Computed values

splitting of chemisorbed HCl into chlorine and hydrogen adatoms on Rh(111) pre-covered by chlorine at 7.0 atoms/nm², periodic surface cell of 1.01 square nanometres by optB88-vdW//rev-vdW-DF2 (remark: the same calculation in rev-vdW-DF2 missed its lab check on clean surfaces' barriers) -> activation barrier from the adsorbed reactant 0.44 eV, reverse activation barrier from the separately adsorbed products 0.67 eV
elementary step *AlH2(Me-amd) → *AlH2 + *Me-amd on the Al/Sc termination of Al3Sc(111), Me-amd: N,N'-dimethylacetamidinate by optB88-vdW//rev-vdW-DF2 (remark: the same calculation in rev-vdW-DF2 missed its lab check; DFT didn't follow the whole path) -> activation barrier from the adsorbed reactant 0.28 eV, energy of the transition state relative to the gas-phase reactant -1.21 eV
the reaction BHBr* → BBr* + H* on W(110) by optB88-vdW//rev-vdW-DF2 (remark: the same calculation in rev-vdW-DF2 missed its lab check) -> activation barrier from the adsorbed reactant 0.31 eV
reaction TiCl* → Ti* + Cl* on Si/Ti-terminated C54-TiSi2(131) (axes a < b < c) by r2SCAN+rVV10//rev-vdW-DF2 (remark: the same calculation in rev-vdW-DF2 missed its lab check) -> activation barrier from the adsorbed reactant 0.88 eV
elementary step CH3C(C)C* + * → CH3CC* + C* on Ru(0001) by optB88-vdW//rev-vdW-DF2 (remark: the same calculation in rev-vdW-DF2 missed its lab check) -> activation barrier from the adsorbed reactant 0.82 eV
reaction Ir(C2H4)2(Cp)* → Ir(C2H4)(Cp)* + C2H4* on Ir(111) by optB88-vdW//rev-vdW-DF2 (remark: the same calculation in rev-vdW-DF2 missed its lab check; only an estimate, as no saddle converged) -> activation barrier from the adsorbed reactant 1.15 eV, energy of the transition state relative to the gas-phase reactant 0.03 eV
Mo(CH3C(O)CC(CH3)O)* → Mo* + CH3C(O)CC(CH3)O* on Mo(110) by rev-vdW-DF2 (remark: this method missed its lab check) -> activation barrier from the adsorbed reactant 0.53 eV
reaction Mo((CH3)3CN)(NH3)* → Mo((CH3)3CN)* + NH3* on Mo/N-terminated β-Mo2N(001) by rev-vdW-DF2 (remark: this method missed its lab check) -> activation barrier from the adsorbed reactant 0.71 eV
the reaction P(CH3)2* → PCH3* + CH3* on Al-terminated θ-CuAl2(001) by r2SCAN+rVV10//rev-vdW-DF2 (remark: the same calculation in rev-vdW-DF2 missed its lab check) -> activation barrier from the adsorbed reactant 1.44 eV
SiCl2CH2CHCH2(ads) → CH2CHCH2(ads) + SiCl2(ads) on NiSi2(111) with Si termination by RPBE//rev-vdW-DF2 -> activation barrier from the adsorbed reactant 1.24 eV
the reaction Ni(dmap)* → Ni* + dmap* on Ni-terminated δ-Ni2Si(100) (axes b < a < c), dmap: 1-dimethylamino-2-propoxide by r2SCAN+rVV10//rev-vdW-DF2 (remark: the same calculation in rev-vdW-DF2 missed its lab check) -> activation barrier from the adsorbed reactant 1.31 eV
elementary step CH3I* + * → CH3* + I* on tetragonal WSi2(112) with Si termination by r2SCAN+rVV10//rev-vdW-DF2 (remark: the same calculation in rev-vdW-DF2 missed its lab check) -> activation barrier from the adsorbed reactant 0.44 eV, energy of the transition state relative to the gas-phase reactant -0.16 eV
reaction Ti(CH3CH(CH3)O)2(NH)* → Ti(CH3CH(CH3)O)(NH)* + CH3CH(CH3)O* on N/Ti-terminated TiN(100) by optB88-vdW//rev-vdW-DF2 (remark: the same calculation in rev-vdW-DF2 missed its lab check) -> activation barrier from the adsorbed reactant 1.67 eV
decomposition of the BO adsorbate to B and O adatoms on silicon-terminated CoSi2(111) by RPBE//rev-vdW-DF2 (remark: only an estimate, as no saddle converged) -> activation barrier from the adsorbed reactant 2.03 eV
elementary step SiHBr3* + * → SiHBr2* + Br* on tetragonal MoSi2(112) with Si termination by optB88-vdW//rev-vdW-DF2 (remark: the same calculation in rev-vdW-DF2 missed its lab check) -> activation barrier from the adsorbed reactant 0.46 eV, energy of the transition state relative to the gas-phase reactant -0.16 eV
splitting of surface-bound CH2CH into surface-bound CH2C and one hydrogen adatom on the nickel/silicon-terminated (010) face of NiSi (b the shortest axis, c the longest) by rev-vdW-DF2 (remark: this method missed its lab check; the barrier may be too low, as DFT didn't follow the whole path) -> activation barrier from the adsorbed reactant 0.98 eV
CH3C(N)(O)N(ads) → CH3C(N)N(ads) + O(ads) on the Cu(111) surface by optB88-vdW//rev-vdW-DF2 (remark: the same calculation in rev-vdW-DF2 missed its lab check) -> activation barrier from the adsorbed reactant 0.15 eV
SiHCl3(ads) → SiCl3(ads) + H(ads) on TiSi(210) (Si termination, b < c < a setting) by RPBE//rev-vdW-DF2 -> activation barrier from the adsorbed reactant 0.03 eV, energy of the transition state relative to the gas-phase reactant -0.18 eV
reaction Co(iPr-amd)* → Co(CH3CH(CH3)NC(CH3)NC(CH3)CH3)* + H* on Co/Si-terminated CoSi(100), iPr-amd: N,N'-diisopropylacetamidinate by RPBE//rev-vdW-DF2 (remark: the barrier may be too low, as DFT didn't follow the whole path) -> activation barrier from the adsorbed reactant 1.30 eV
reaction SiHF3* → SiF3* + H* on Ru/Si-terminated CsCl-type RuSi(110) by rev-vdW-DF2 (remark: this method missed its lab check; a pose with a barely broken bond is lower; the path may rise further; it probably has a faster way to split; only an estimate, as no saddle converged) -> activation barrier from the adsorbed reactant 0.04 eV
conversion of cyclo[CH2CH2CHCHCH2CHCHCH]* to cyclo[CH2CHCHCHCH2CHCHCH]* + H* over PtSi(011) (Si-terminated, axes chosen so that b < a < c) by optB88-vdW//rev-vdW-DF2 (remark: the same calculation in rev-vdW-DF2 missed its lab check; the surface itself rearranges) -> activation barrier from the adsorbed reactant 0.89 eV
the reaction Ti(cyclo[CCHCHCHCH])* → Ti* + cyclo[CCHCHCHCH]* on Al-terminated γ-TiAl(110) by r2SCAN+rVV10//rev-vdW-DF2 (remark: the same calculation in rev-vdW-DF2 missed its lab check; the energy of spin polarization is rev-vdW-DF2's; the slab's lower magnetic state isn't used) -> activation barrier from the adsorbed reactant 2.40 eV